compound & symmetry & system & method & wavenumber below which vibrational modes carry 50% of the heat current [cm^-1] & wavenumber below which vibrational modes carry 90% of the heat current [cm^-1] \\
\hline
potassium yttrium scandium sulfide (K$_{3}$Y$_{2}$ScS$_{6}$) & No. 12 & at 300 kelvin & r²SCAN+rVV10 & 65 & 145 \\
SrAl2O4 & P63 & at 600 K & r2SCAN & 107 & 600 \\